formula & space group & case & theory & remark & result \\
\hline
amorphous indium zinc oxide with an atomic In:Zn ratio of 2:1 & - & Zn atom (bonded to 4 O; 2.93 Å from the defect) at interstitial H (charge -1; as H on metal; nearest metals In at 1.8 Å, In at 1.9 Å, Zn at 2.9 Å, In at 3.0 Å and Zn at 3.4 Å) & DFT (r2SCAN) & not checked against measurements; a learned potential made the glass; usually not the lowest form at this charge; without the cell's charged background, about 0.2 eV higher per unit of positive charge; with the core hole its sign may differ & initial-state Zn 1s core-level binding energy shift relative to the Zn average in the defect-free film 0.32 eV; initial-state chemical shift of the Zn 1s XPS binding energy from the same atom's defect-free value -0.01 eV \\
amorphous In-Ga-Zn-O (In:Ga:Zn = 3:2:1) & - & O atom (bonded to 1 In, 2 Ga and 1 Zn; to 1 In, 1 Ga and 1 Zn without the defect; 2.60 Å from the defect) at interstitial H (charge -1; as H on metal; nearest metals Ga at 1.6 Å, In at 2.5 Å, In at 2.7 Å, Ga at 3.2 Å and Ga at 3.3 Å) & LAK on r2SCAN geometries & such values missed their lab check; a learned potential made the glass; usually not the lowest form at this charge; includes a lasting rearrangement of the glass & oxygen-17 quadrupolar coupling C_Q 2.58 MHz \\
pristine rutile TiO$_{2}$(110) & - & etch step SOCl2(g) → Cl (on 1 Ti) + SOCl (on 1 O and 1 Ti) (SOCl2 breaking its S-Cl bond), simulation cell with a 1.15 nm² cross-section parallel to the surface & r2SCAN+rVV10 & sensitive to the slab's thickness & ZPE correction to the activation energy from the adsorbed state -0.01 eV; ZPE(TS) − ZPE(separated reactants) 0.02 eV; ZPE correction to E$_{ads}$ before reaction 0.03 eV; ZPE correction to the reaction energy (separated reactants → product) 0.06 eV \\
substitutional F at the O site in a-InGaZnO with In:Ga:Zn = 3:1:1 & - & site mean & DFT (r2SCAN) & a learned potential made the glass; not checked against measurements; the sites that gave a value needn't be typical & O-vacancy filling reaction energy vs. ½F$_{2}$ (q$_{empty}$ = 0, q$_{filled}$ = +1, E$_{F}$ at CBM, favorable below zero) -5.08 eV; O-vacancy filling reaction energy vs. ½F$_{2}$ (q$_{empty}$ = +2, q$_{filled}$ = +1, E$_{F}$ at CBM, favorable below zero) -4.24 eV \\
amorphous In-Ga-Zn-O (In:Ga:Zn = 5:1:3) & - & O atom (bonded to 2 In, 1 Ga and 1 Zn at 1.98 to 2.29 Å), quenched sample no. 3, free of defects & DFT (r2SCAN) & such values missed their lab check; a learned potential made the glass & oxygen-17 quadrupolar coupling C_Q 2.59 MHz; asymmetry parameter η of the electric field gradient tensor 0.41 \\
bare ruthenium(0001) & - & reaction Ru(EtCp)(dmpd) → C14H19Ru* + H* (by C-H scission; Ru(EtCp)(dmpd) = (2,4-dimethylpentadienyl)(ethylcyclopentadienyl)ruthenium) at a full inhibitor layer of butanethiol (bound by BuSH → C4H9S* + ½ H2; 5.7 per nm²), cell footprint 1.57 nm² & rev-vdW-DF2//r2SCAN+rVV10 & not checked against measurements; a surface atom is drawn up, over an unknown barrier; from a constrained structure, not a true saddle & ΔE$_{TS}$ (vs. separated reactants) 5.07 eV; activation barrier relative to the adsorbed state 5.51 eV; inhibitor-induced shift in transition-state energy (inhibited minus uninhibited surface, each at its best site) 6.23 eV \\
complexation equilibrium [Co(H$_{2}$O)$_{6}$]²⁺ + CHO$_{2}$⁻ ⇌ [Co(CHO$_{2}$)(H$_{2}$O)$_{5}$]⁺ + H$_{2}$O in water & - & ligand, in any protonation state: formate & r2SCAN-D4/SMD//B3LYP-D4 with no outer waters & the same calculation in ωB97M-V/SMD missed its lab check; the method's mean absolute error on like measurements is 8.8 log units & lg K for complex formation at 25 °C 7.1 \\
monoclinic indium gallium zinc oxide InGaZnO$_{4}$ & P2/m, #10 & $\mathrm{W_{In}}$–$\mathrm{V_{In}}$ complex, Ga and Zn ordered in rows, charge +2, spin 1, on the In site with 6 O at a mean 2.19 Å and the In site with 6 O at a mean 2.19 Å, about C2 symmetry, nucleus: Ga with 5 O at 1.87 to 2.21 Å, 3.83 Å from the atom with the most spin, mean of 2 alike & DD-PBE0 on HSE06 geometries & - & ⁶⁹Ga nuclear quadrupole coupling eQV_zz/h 12.0 MHz; Voronoi spin population of the atom 0.000 electrons \\
amorphous HfO$_{2}$ with 6.7×10¹⁴ OH/cm² & - & WCl5 adsorbed, cell footprint 1.19 nm² & r2SCAN+rVV10 & includes a rearrangement of the surface; one patch of a glass that a learned potential made & Δμ per cell on adsorption (positive for positive end outward) -0.53 e Å; ZPE correction to the adsorption energy 0.03 eV; harmonic ΔS of adsorption at 250 °C and 1 bar -196 J/(mol K) \\
gas-phase dissociative electron attachment e⁻ + SiCl2(SMe) → SiCl2 + SMe⁻ & - & - & ωB97M-V//ωB97X-D3(BJ) & not checked against measurements & 0 K thermochemical threshold energy -0.04 eV \\
Ti(OEt)4 adsorbed on hydroxylated α-Al2O3(0001), with 15.3 bridging OH per nm² & - & coverage 0.73 per nm², intact & ωB97M-V//r2SCAN+rVV10 & not checked against measurements; counts from the monomer, though the vapour can be largely dimers & electronic adsorption energy ΔE$_{ads}$, exothermic negative -1.65 eV \\
La atom inserted into amorphous SiOCN containing 11% H & - & defect charge +3, energetically preferred site of each cell, arithmetic mean over cells & DFT (r2SCAN) & the glass is a bond-switching model & net Bader charge of La 2.33 e; total magnetisation 0 μ_B \\
gas-phase dissociative electron attachment e⁻ + CoCl2(NHMe2) → CoCl2⁻ + HNMe2 & - & - & PBE0-D3(BJ)//ωB97X-D3(BJ) & not checked against measurements & 0 K thermochemical threshold energy -1.10 eV \\
reaction of H$_{3}$PO$_{4}$ with Ga(OH)$_{2}$(H$_{2}$O)–AsH$_{2}$ (model compound for GaAs) that cleaves the Ga–As linkage in aqueous solution & - & 2 additional explicit water molecules, 1 M etchant, pathway in which the metal first binds the incoming group & r2SCAN-D4/SMD//B3LYP-D4 & this method missed its lab check; the metal has fewer neighbors than in many solids, so may react far more easily than its film; the metal may hold too few waters; ωB97M-V's barriers on metals are below measured ones & ΔG‡(25 °C, largest rise from reactants or any earlier minimum) 54.9 kJ mol⁻¹; log10 of the Eyring rate constant per bond (s⁻¹) at 25 °C and 1 M etchant 3.2 \\
step in which adsorbed CHC(O)O and adsorbed O react to give adsorbed CC(O)O and adsorbed OH on Ir(211) & - & - & r2SCAN+rVV10//rev-vdW-DF2 & not checked against measurements & reaction energy with each species adsorbed separately -0.22 eV \\
amorphous In-Ga-Zn-O (In:Ga:Zn = 1:1:2) & - & O atom (bonded to 2 Ga and 1 Zn at 1.82 to 2.03 Å), quenched sample no. 5, free of defects & LAK on r2SCAN geometries & such values missed their lab check; a learned potential made the glass & oxygen-17 quadrupolar coupling C_Q 4.92 MHz \\
amorphous SiO$_{2}$ with a surface OH concentration of 4.1 × 10¹⁴ cm⁻² & - & etch step (*O)3SiF + FNO(g) → (*O)2SiF2 + *ONO (FNO breaking the Si-O back bond), at the silicon atom that originally has one 1.58 Å Si-F bond and 1.60, 1.61 and 1.63 Å Si-O bonds, losing the 1.60 Å bond, 1.45 nm² per cell & r2SCAN+rVV10 & this method missed its lab check on barriers; a lower path may exist; one patch of a glass that a learned potential made; one site of one small amorphous model; the reference surface relaxed to a lower form; the surface is metastable, as it has a lower form & E$_{a}$ (from the adsorbed state) 0.50 eV; transition state energy E$_{TS}$ referenced to the free reactants 0.00 eV; reverse barrier 0.07 eV; ΔE‡_overall (maximum of E$_{j}$ − E$_{i}$ with state j after state i) 0.50 eV \\
the reactant complex of the gas-phase ligand exchange TiCpCl3 + Al(CH3)3 → Ti(CH3)CpCl2 + Al(CH3)2Cl & - & singlet & ωB97X-D3(BJ) & - & r(Al–Cl) for the bond made in the reaction 2.57 Å; Mayer bond order (MBO) of the Al–Cl bond created during the reaction 0.30 \\
hexagonal hafnium copper antimonide Hf$_{5}$CuSb$_{3}$ & P6$_{3}$/mcm, #193 & DFT-r2SCAN optimised crystal structure & r2SCAN + Boltzmann transport with a constant relaxation time & this method missed its lab check on Hall coefficients for a constant mean free path; so anisotropic that a polycrystal's value can lie far from the mean & ordinary Hall coefficient R$_{0}$ at 295 K in a weak field parallel to a (negative for electron-like carriers) 4.78 ×10⁻¹⁰ m³/C; low-field ordinary Hall coeff. (295 K, B ∥ c, n-type negative) -20.6 ×10⁻¹⁰ m³/C; orientationally averaged weak-field ordinary Hall coefficient at 295 K -3.68 ×10⁻¹⁰ m³/C \\
gaseous LaF3 & - & - & PBE0-D3(BJ) & - & La-F bond length (central atom to ligand) 2.101 Å; intrinsic atomic orbital (IAO) charge of the central La atom 1.55 e; Bader charge of the central La atom 2.28 e \\
clean AlN (11-20) facet & - & reaction Si (adatom) + Al (top layer) → Si (top layer) + Al (adatom) (an adatom's exchange into the top layer), cell cross-section 1.07 nm² parallel to the surface & r2SCAN+rVV10 & not checked against measurements & ΔE$_{rxn}$ -0.38 eV \\
dissociation of adsorbed SiHF$_{3}$ into SiF$_{3}$* and H* on Si-terminated CoSi$_{2}$(111) & - & - & optB88-vdW//rev-vdW-DF2 & not checked against measurements & reaction energy with each species adsorbed separately -0.84 eV \\
oxidative attack of aqueous H$_{2}$O$_{2}$ on the Ge–Si bond of the Ge(OSiH$_{3}$)(SiH$_{3}$)$_{2}$-SiH$_{3}$ cluster used to model SiGe below its native oxide & - & reactants plus 3 explicit H2O, etchant conc. 1 M, multistep oxidative route & r2SCAN-D4/SMD//B3LYP-D4 & this method missed its lab check & Gibbs free energy of the reactant complex relative to the separated reactants at 25 °C 26.1 kJ mol⁻¹; G(INT1) − G(separated reactants) at 25 °C with the bond intact 64.8 kJ mol⁻¹; relative Gibbs free energy of intermediate 2 at 25 °C (bond broken and not replaced, separated reactants = 0) 56.4 kJ mol⁻¹; Gibbs energy of the third transition state relative to the separated reactants (Ge-O forms, O-O breaks and 2 H transfers, 25 °C) 81.7 kJ/mol; Gibbs free energy of the product complex relative to the separated reactants at 25 °C -412.7 kJ mol⁻¹ \\
bare Ta(110) & - & reacted MeOH (split into CH3O (on Ta) and H (on Ta)), coverage 0.81 per nm² & r2SCAN on r2SCAN+rVV10 geometries & other products may be lower & work function after adsorption 4.38 eV \\
V_O + H near the interface of a-Al$_{2}$O$_{3}$ on bixbyite In$_{2}$O$_{3}$(001) & - & depth into In$_{2}$O$_{3}$ (bixbyite) from interface 1: 7.3 Å & DFT (r2SCAN) & one site in one model; the passivant doesn't stay bonded at the defect; its depth differs with its charge; this method missed its lab check & O–H bond length in charge state +3 1.008 Å; oxygen–hydrogen harmonic stretching wavenumber, charge state +3 2880 cm^-1; anharmonically corrected O-H stretching frequency, q = +3 2403 cm^-1; harmonic O-D stretching-mode wavenumber in the +3 charge state 2097 cm^-1; anharmonic ν(O-D), q = +3 1855 cm^-1 \\
elementary step Al(CH$_{3}$)$_{3}$I(ads) + Cu(ads) → Al(CH$_{3}$)$_{2}$I(ads) + Cu(CH$_{3}$)(ads) on θ-CuAl$_{2}$(001) with Al termination & - & - & optB88-vdW//rev-vdW-DF2 & the same calculation in rev-vdW-DF2 missed its lab check; the surface itself rearranges; only an estimate, as no saddle converged & activation barrier with respect to the separately adsorbed reactants 0.97 eV \\
NiAl(110) slab, initially bare, with F surface coverage of 17.3 atoms per square nanometre & - & reaction F(g) → F(surface), simulation cell with a 0.92 nm² cross-section parallel to the surface & rev-vdW-DF2//r2SCAN+rVV10 & r2SCAN+rVV10 missed its lab check; a rebuilt layer, which a real surface needn't reach & mean ΔE$_{rxn}$ from zero up to this coverage -5.42 eV \\
amorphous In-Ga oxide (In:Ga = 1:1) & - & In atom (bonded to 4 O; 3.46 Å from the defect) at an O vacancy holding one H (charge +1; as H on metal; the missing O was bonded to 3 In; nearest metals In at 2.0 Å, In at 2.1 Å, In at 2.5 Å, Ga at 3.2 Å and In at 3.5 Å) & DFT (r2SCAN) & such values missed their lab check, which had only other elements; a learned potential made the glass & quadrupole coupling constant C_Q of ¹¹⁵In 299 MHz; asymmetry parameter η of the electric field gradient tensor 0.85 \\
zinc-blende AlP & - & $\mathrm{Si_{Al}}$ defect, q = +1, no scattering by free electrons or holes & r2SCAN + T-matrix and Boltzmann transport & this method missed its lab check on dopants that give free carriers; the defect's scattering is probably a little low & critical defect density n$_{c}$ for a 10% loss of lattice thermal conductivity (LTC) at room temperature 5.6e+19 per cm³ \\
cubic Co & Fm-3m, #225 & $\mathrm{In_{Co}}$ defect & RPBE & this method missed its lab check & principal value of the isotropic elastic dipole tensor, P (positive = expansive) 11.1 eV \\
gaseous CF2I⁺ & - & singlet, cation of: difluoroiodomethyl radical & ωB97X-D3(BJ) & - & ω_1 (harmonic, 6 modes in ascending order) 309 cm^-1; ω_2 (harmonic, 6 modes in ascending order) 361 cm^-1; ω_3 (harmonic, 6 modes in ascending order) 585 cm^-1; ω_4 (harmonic, 6 modes in ascending order) 731 cm^-1; ω_5 (harmonic, 6 modes in ascending order) 1379 cm^-1; ω_6 (harmonic, 6 modes in ascending order) 1494 cm^-1 \\
clean Si(001)-(2×1) surface & - & reaction SiH2Cl2(g) → SiHCl2* + H* (dissociative adsorption; SiHCl2 goes to the Ge atom and H to the Si atom) at the two atoms of one dimer (bare Si and bare Ge), cell cross-section 2.36 nm² parallel to the surface & r2SCAN+rVV10 & this method missed its lab check on barriers & E$_{a}$ from the adsorbed state 0.34 eV; relative energy of the transition state (zero = separated reactants) -0.17 eV; reverse barrier 1.90 eV; overall barrier height, largest energy difference between any state and a later, higher one 0.34 eV \\